r²SCAN+rVV10 gives the reaction 1/2 Cl2(g) → Cl(surface) on Ir(111), with a quarter layer of O in fcc hollows (2×2), after adsorbing 3.9 Cl per nm² (1.02 nm² cell) (remark: this method missed its lab check) a mean reaction energy (from zero up to this coverage) of -1.73 eV.

r²SCAN+rVV10 on rescaled rev-vdW-DF2 geometries predicts that Ru/Si-terminated CsCl-type RuSi(110) with one Ru atom replaced by B at a depth of 0.2 Å (optimized geometry has B off its nominal site) (remark: the same calculation in rev-vdW-DF2 missed its lab check on pure metals) has a substitution energy (B taken from gaseous BH3 minus 3/2 H2, Ru returned to solid Ru) of 1.49 eV and a segregation energy (from the like site 4.2 Å deep, negative if this site is favored) of -1.77 eV.

harmonic transition-state theory on r²SCAN+rVV10//rev-vdW-DF2 gives the reaction Al(EtCp)(CH3)2* → Al(EtCp)(CH3)* + CH3* on Al/Ir-terminated IrAl(110) (remark: the same calculation in rev-vdW-DF2 missed its lab check on barriers) a log10 of the forward rate constant in s⁻¹ (200 °C) of 10.7, a log10 of the forward rate constant in s⁻¹ (300 °C) of 11.1, a log10 of the forward rate constant in s⁻¹ (400 °C) of 11.3, a log10 of the backward rate constant in s⁻¹ (300 °C, per site at unit coverages) of 7.4 and a log10 of the reaction probability per collision from the gas (300 °C) of 0.0.

RPBE on rescaled r²SCAN geometries predicts that a free-standing 1.84 nm thick (111) film of CoSi2 (Fm-3m) (18 atomic layers, both faces Si-terminated and cut 0.77 Å above the next Co layer, with 8.2 O atoms/nm² adsorbed in an ordered layer on the top face, 300 K, current along [10-1]) (remark: not checked against measurements) has a ballistic conductance per width (Fermi level shifted by -0.2 eV) of 17.8 G₀/nm, a ballistic conductance per width (Fermi level shifted by -0.1 eV) of 16.7 G₀/nm, a ballistic conductance per width (Fermi level shifted by +0.1 eV) of 16.2 G₀/nm and a ballistic conductance per width (Fermi level shifted by +0.2 eV) of 14.8 G₀/nm.

ωB97M-V/SMD//B3LYP-D4 predicts that HF-assisted hydrolysis of the Si–O bond in the SiO2 cluster model Si(OSiH3)2F-OSiH3 in aqueous solution (3 additional explicit H₂O, etchant at 1 mol L⁻¹, associative reaction path) (remark: this method missed its lab check) has a Gibbs energy of the reactant complex relative to the separated reactants (25 °C) of 27.2 kJ/mol, a Gibbs energy of the first transition state relative to the separated reactants (Si-O forms, 25 °C) of 55.1 kJ/mol, a Gibbs energy of the intermediate relative to the separated reactants (adduct, 25 °C) of 46.9 kJ/mol, a Gibbs energy of the second transition state relative to the separated reactants (Si-O breaks and 3 H transfers, 25 °C) of 69.8 kJ/mol and a Gibbs energy of the product complex relative to the separated reactants (25 °C) of 38.5 kJ/mol.

HSE predicts that Se incorporated on the O sublattice (Se_O) in InGaZnO4 (P2/m) (Ga and Zn ordered in rows, charge +3, spin 1/2, on the O site with 1 Ga and 3 In at a mean 2.15 Å, about C1 symmetry, nucleus: O with 1 Zn at 2.00 Å, 2 In at 2.18 to 2.19 Å and 1 Se at 2.28 Å, 2.28 Å from the atom with the most spin) (remark: this charge is never the stable one) has a principal ¹⁷O hyperfine value (smallest in size) of -59.2 MHz, a principal ¹⁷O hyperfine value (middle in size) of -60.1 MHz, a principal ¹⁷O hyperfine value (largest in size) of -216 MHz and a core-polarization part of the isotropic ¹⁷O hyperfine coupling of 45.0 MHz.

DD-RSH-CAM predicts that Mo incorporated on the Nb sublattice (Mo_Nb) in B-Nb2O5 has a distance from the Mo atom to its nearest neighbour, O (charge +1) of 1.69 Å, a displacement of the Mo atom from the lattice site (charge +1) of 0.03 Å, a distance from the Mo atom to its nearest neighbour, O (charge 0) of 1.69 Å, a displacement of the Mo atom from the lattice site (charge 0) of 0.06 Å, a distance from the Mo atom to its nearest neighbour, O (charge -1) of 1.82 Å and a displacement of the Mo atom from the lattice site (charge -1) of 0.12 Å.

HSE predicts that the Ta interstitial (Ta_i) in β-Si3N4 (charge -2, spin 1/2, about C1 symmetry, nucleus: Si with 4 N at 1.80 to 1.95 Å and 1 Ta at 2.46 Å, 2.46 Å from the atom with the most spin) (remark: a lower, rearranged state exists) has a net spin on the atom (in its Voronoi cell) of 0.005 electrons, a net s spin on the atom (in its PAW sphere) of -0.003 electrons, a net p spin on the atom (in its PAW sphere) of -0.002 electrons and a net d spin on the atom (in its PAW sphere) of 0.002 electrons.

RPBE//r²SCAN+rVV10 gives the removal of one surface atom as InH3(g) on initially bare InP(110), after adsorbing 16.3 H per nm² (1.47 nm² cell) (remark: not checked against measurements; a rebuilt layer, which a real surface needn't reach; an upper bound) a removal energy (at the easiest site found, with any ligands taken from the surface) of 2.39 eV.

transition-state theory on HSE06-D3(BJ)//r²SCAN+rVV10 gives the etch step (*Ge)(*Si)(*SiCl)GeCl + HCl(g) → (*Si)(*SiCl)GeCl2 + *GeH (HCl breaking the Ge-Ge back bond) on (2×1) Si0.5Ge0.5(100) with one chlorine atom chemisorbed on each atom of the surface dimers (at the Ge that starts bonded to Cl at 2.16, Si at 2.40, Si at 2.47 and Ge at 2.44 Å, whose 2.44 Å bond breaks, 1.22 nm² cell) (remark: r2SCAN+rVV10 missed its lab check on barriers; a lower path may exist; one random arrangement of the alloy) a log10 of the rate of crossing the barrier in s⁻¹ (from the gas at 1 Torr, per free site, 25 °C) of -27.8, a log10 of the rate of crossing the barrier in s⁻¹ (from the gas at 1 Torr, per free site, 250 °C) of -14.7, a log10 of the rate of crossing the barrier in s⁻¹ (from the gas at 1 Torr, per free site, 600 °C) of -7.6, a log10 of the rate constant of crossing the barrier in s⁻¹ (from the adsorbed state, 25 °C) of -21.5 and a log10 of the rate constant of crossing the barrier in s⁻¹ (from the adsorbed state, 250 °C) of -7.5.

rev-vdW-DF2//r²SCAN+rVV10 gives the reaction O-H* + SiPh(OMe)3 → O-SiPh(OMe)2* + MeOH (SiPh(OMe)3 = trimethoxy(phenyl)silane) on SiOCH, modeled as methylated amorphous SiO2 with 2.8 Si-CH3 and 1.4 OH per nm² (A = 1.45 nm² per cell) (remark: r2SCAN+rVV10 missed its lab check on barriers; one patch of a glass that a learned potential made; the slab may have a lower form) an activation barrier (from the adsorbed state) of 1.28 eV and a transition-state energy (relative to the separated reactants) of 0.24 eV.

r²SCAN gives a Zn atom (bonded to 4 O; 2.63 Å from the defect) at interstitial H (charge +1; as a hydroxyl; nearest metals Zn at 2.6 Å, In at 2.7 Å, Zn at 2.8 Å, In at 2.9 Å and In at 3.2 Å) in amorphous In-Zn mixed oxide with a molar In-to-Zn ratio of 5:1 (remark: not checked against measurements; a learned potential made the glass; without the cell's charged background, about 0.2 eV higher per unit of positive charge; with the core hole its sign may differ) an initial-state Zn 1s binding-energy shift (relative to its element's mean in the defect-free film) of 0.33 eV and an initial-state Zn 1s binding-energy shift (relative to the same atom without the defect) of 0.36 eV.